First-principles data

crystal  space group  case  functional  remark  result
diamond cubic silicon  -  interstitial carbon atom neighboring tin at a substitutional site, charge -1, spin 1/2, about Cs symmetry, nucleus: Si with 4 Si at 2.33 to 2.36 Å, 3.72 Å from the atom with the most spin, mean of 2 alike  HSE06  probably depends on the cell's size; the isotropic part lacks core polarization  smallest-magnitude principal value of the ²⁹Si hyperfine tensor -18.7 MHz; ²⁹Si A-tensor principal component of second-largest magnitude -19.7 MHz; largest-magnitude principal component of A(²⁹Si) -27.1 MHz
seventh intermediate in the aqueous cleavage of the Si-N bond of Si(NH2)2F-NHSiH3 (a cluster model of silicon nitride) by water (helped by H2SO4)  -  3 further explicit waters, etchant at 1 mol/L, its parts already together, associative path; at this point: adduct  B3LYP-D4/C-PCM  -  interatomic distance r(Si-N) for the bond to the departing group 1.938 Å
GeO2 on Ge(110)  -  Ge atom (bonded to 1 O at 1.79 Å and 3 Ge at 2.45 to 2.46 Å; 0.9 Å into the Ge from the interface) in a stack  HSE06 ΔSCF  atoms' shifts narrowly missed their lab check; one small model of the interface  Ge 2p CLS vs. mean BE inside the Ge 0.43 eV
amorphous In-Ga oxide (In:Ga = 3:1)  -  O atom (bonded to 4 In at 2.12 to 2.27 Å), defect-free, quenched sample 4  LAK on r2SCAN geometries  such values missed their lab check; a learned potential made the glass  NQCC C_Q for ¹⁷O 2.08 MHz
CH3I on tetragonal MoSi2(112) with Si termination  -  -  optB88-vdW//rev-vdW-DF2  the same calculation in rev-vdW-DF2 missed its lab check  energy of adsorption (negative = exothermic) -0.56 eV; reaction energy to form it from the gases CH4, HI and H2 0.07 eV
magnesia  No. 225  in tension along [100], other stresses relaxed  r2SCAN  past the first instability in r2SCAN  stored elastic energy at 12.5% elongation 73.7 meV/atom; stored elastic energy at 15% elongation 96.5 meV/atom; stored elastic energy at 17.5% elongation 119.7 meV/atom; stored elastic energy at 20% elongation 142.8 meV/atom; stored elastic energy at 22.5% elongation 165.5 meV/atom
amorphous In-Ga-Zn-O (In:Ga:Zn = 1:1:4)  -  Zn atom (bonded to 4 O; 2.20 Å from the defect) at interstitial H (charge -1; as a hydroxyl; nearest metals Zn at 2.2 Å, Zn at 2.3 Å, In at 2.5 Å, Zn at 2.7 Å and Zn at 2.9 Å)  LAK on r2SCAN geometries  such values missed their lab check; a learned potential made the glass; metals trap two of the electrons, and in HSE06 such forms are almost never as stable as charge +1; includes a lasting rearrangement of the glass  electric quadrupole interaction constant C_Q(⁶⁷Zn) -22.8 MHz
α-cristobalite SiO2(101) slab with single (Q3) silanols at a coverage of 4.9 nm⁻²  -  Hf atom (in C13H17HfO; bonded to O and 10 C, and to O of the surface) of the adsorbed product of the step O-H* + Hf(MeCp)2Me(OMe) → O-Hf(MeCp)2(OMe)* + CH4, coverage 0.61 per nm²  PBEsol ΔSCF on r2SCAN+rVV10 geometries  its lab check passed, but had no case like this; its calibration, in a metal, may not carry over; the product may have lower forms; less sure for a transition metal in a compound  Hf 4f7/2 binding energy (referenced to the vacuum level of the adsorbate-free surface, calibrated to one measured line) 21.58 eV
initially pristine α-MoO3(010) with HF adsorbed at 5.4 nm⁻²  -  reaction HF(g) → HF(surface, split or whole), 1.29 nm² cell  RPBE//r2SCAN+rVV10  not checked against measurements; a rebuilt layer, which a real surface needn't reach; the slab may be too thin  average reaction energy from zero to this coverage -0.22 eV; average reaction energy from 3.1 per nm² to this coverage -0.34 eV
(001)-oriented silicon with a chemisorbed hydrogen adlayer (2×1 reconstruction)  -  reaction SiH3CH3(g) + H* → SiH2CH3* + H2(g) (exchange with a surface group; the two bonds swap partners) at a surface Ge atom next to Ge, 2.36 nm² cell  r2SCAN+rVV10  its k-points omit Γ, so the gap may be too wide  position of the reacted slab's lowest empty electronic state relative to E_vac after release of any product gas -3.26 eV
gaseous BCl3(py)⁺  -  doublet, cation of: trichloro(pyridine)boron  ωB97X-D3(BJ)  -  shortest B–Cl bond length (central atom to ligand) 1.755 Å; longest center-to-ligand B–Cl distance 1.889 Å; B–N distance 1.558 Å; smallest angle subtended at boron by two bonded chlorine atoms 84 deg; largest angle subtended at B by two Cl atoms 115 deg; smallest chlorine–boron–nitrogen angle 111 deg
W(110) (clean surface)  -  reaction HfCp(NMe2)3 → C11H22HfN3* + H* (by C-H scission; HfCp(NMe2)3 = (cyclopentadienyl)tris(dimethylamido)hafnium) at a full inhibitor layer of trimethoxy(phenyl)silane (bound by SiPh(OMe)3 → SiC9H13O3* + ½ H2; 1.3 per nm²), less one molecule per cell,, 1.48 nm² cell  r2SCAN+rVV10  an unconfirmed saddle  reacting C-H distance at the transition state 1.51 Å; reacting H-W distance at the transition state 1.81 Å; reacting C-W distance at the transition state 2.41 Å
interstitial oxygen in amorphous InGaZnO4 quenched at 270 K/ps  -  at a site where it rests at charge 0 as a peroxide ion, with O bonded to Zn at 1.94 Å, Zn at 1.98 Å, and O bonded to Zn at 1.93 Å, In at 2.15 Å, Fermi level at the conduction band minimum, against ½O2  HISS  a learned potential made the glass; not checked against measurements, and a related check on crystals missed; one site in one model  E_f (q = 0) 0.94 eV; E_f (q = -2) -1.16 eV
clean α-Al2O3(0001) surface  -  reaction Al* + SiBr4(g) → [1 Si in Al's place, with 1 Br adsorbed]* + AlBr3(g) at a top Al atom (originally bonded to 3 O), 1.37 nm² cell  rev-vdW-DF2//r2SCAN+rVV10  not checked against measurements  energy change of the conversion reaction -1.80 eV
interstitial O in amorphous In-Ga-Zn oxide (In:Ga:Zn = 3:1:2)  -  charge 0, as a peroxide ion, with O bonded to In at 2.12 Å, In at 2.20 Å, and O bonded to Zn at 2.03 Å, In at 2.19 Å, In at 2.27 Å  r2SCAN  a learned potential made the glass  O–O bond distance 1.502 Å; ω_max of the defect (harmonic, host fixed) 863 cm-1; average net Bader charge on that O -0.70 e
1,3-cyclohexadiene overlayer on iridium(111)  -  1.03 nm² cell, chd: 1,3-cyclohexadiene  rev-vdW-DF2  -  surface work function at 1.0 adsorbates/nm² 4.64 eV; average net Bader charge on each adsorbate at 1.0 nm^-2 -0.08 e; surface work function at 1.9 adsorbates/nm² 4.14 eV; average net Bader charge on each adsorbate at 1.9 nm^-2 -0.19 e; surface work function at 2.9 adsorbates/nm² 3.84 eV; average net Bader charge on each adsorbate at 2.9 nm^-2 -0.26 e
gas-phase reaction CH3C(CH3)O → CH3CO + CH3  -  -  a collision-limit estimate on r2SCAN-D4//PBE0-D3(BJ) with Lindemann falloff  not checked against measurements  log10 of an upper bound on the rate constant in s⁻¹ at 300 °C, in 100 Pa of N2 -11.0
isolated neutral Xe–Xe atom pair  -  lowest electronic state found, relative to the separate atoms  scalar-relativistic ωB97M-V  the same calculation in r2SCAN missed its lab check on noble gases' repulsion below 80 eV  E_int at R = 2.4 Å 5.918 eV; E_int at R = 2.6 Å 3.342 eV; E_int at R = 2.8 Å 1.843 eV; E_int at R = 3 Å 0.983 eV; E_int at R = 3.25 Å 0.418 eV; E_int at R = 3.5 Å 0.155 eV
SiHI3 on tetragonal WSi2(112) with Si termination  -  -  RPBE//rev-vdW-DF2  the same calculation in rev-vdW-DF2 missed its lab check; a pose with a barely broken bond is lower; some starts fell apart, so it may be short-lived  energy of adsorption (negative = exothermic) 0.29 eV; reaction energy to form it from the gases HI, SiH4 and H2 -1.52 eV
wurtzite ZnO  P63mc  vacancy of O, charge +1, spin 1/2, about C3v symmetry, nucleus: O with 4 Zn at 1.94 to 1.99 Å, 1.94 Å from the atom with the most spin, mean of 3 alike  HSE06  this charge is never the stable one  ¹⁷O A-tensor eigenvalue of smallest magnitude -13.7 MHz; intermediate-magnitude principal value of the ¹⁷O hyperfine tensor -13.8 MHz; ¹⁷O principal hyperfine coupling constant (largest in magnitude) -25.6 MHz; core-polarisation term of the isotropic ¹⁷O HFCC 2.95 MHz
the reaction SiClOC(CH3)(CHC(CH3)(O))* → acac* + SiCl* on Si-terminated IrSi(011) (axes b < a < c)  -  acac: acetylacetonate  optB88-vdW//rev-vdW-DF2  not checked against measurements  reaction energy for separately adsorbed reactants and products 0.95 eV
wurtzite AlN  P63mc  vacancy of Al, in its lowest form at each charge  HSE06  not checked against measurements  ε(-1/-2) − E_VBM at ΔV/V = -1.5% (hydrostatic) 2.419 eV; ε(-1/-2) − E_VBM at ΔV/V = +1.5% (hydrostatic) 2.353 eV; CTL (-1/-2) referenced to the valence band edge, -2% in-plane biaxial strain on (001) 2.589 eV; CTL (-1/-2) referenced to the valence band edge, +2% in-plane biaxial strain on (001) 2.128 eV; Fermi level above EV at which the stable charge state changes between -1 and -2, for the lowest-energy defect orientation at -1% strain under uniaxial stress along [100] 2.432 eV; Fermi level above EV at which the stable charge state changes between -1 and -2, for the lowest-energy defect orientation at +1% strain under uniaxial stress along [100] 2.343 eV
amorphous In-Ga-Zn-O (In:Ga:Zn = 5:1:3)  -  O atom (bonded to 2 In and 2 Zn; 2.47 Å from the defect) at interstitial H (charge +1; as a hydroxyl; nearest metals Zn at 2.3 Å, In at 2.6 Å, In at 2.7 Å, In at 2.7 Å and Zn at 3.0 Å)  LAK on r2SCAN geometries  such values missed their lab check; a learned potential made the glass  NQCC C_Q for ¹⁷O 1.26 MHz
elementary step MoCl4* + Zn* ⟶ MoCl3* + ZnCl* on Zn-precovered Mo(110) at 14.3 Zn per nm²  -  1.12 nm² cell  r2SCAN+rVV10//rev-vdW-DF2  the same calculation in rev-vdW-DF2 missed its lab check on clean surfaces' barriers  activation barrier from reactants adsorbed at infinite separation 0.79 eV